First-principles data

With a dielectric-dependent hybrid + SOC, we obtain for the β-Al1.25In0.25Ga0.5O3–β-(Al0.375Ga0.625)2O3 heterointerface on β-(Al0.375Ga0.625)2O3(001) (remark: this method failed a lab check: barrier for holes) a VBO (β-Al1.25In0.25Ga0.5O3 − β-(Al0.375Ga0.625)2O3) of -0.129 eV.